Computed values

[GGA-PBE] monoclinic Ca₄PAsI₂ (space group C2/m): lattice parameter a = 15.20 Å, lattice parameter b = 4.355 Å, unit cell dimension c = 7.548 Å, density = 3.504 g cm⁻³, mean nearest-neighbour distance = 3.003 Å, lattice parameter β (conventional cell) = 99.53 degrees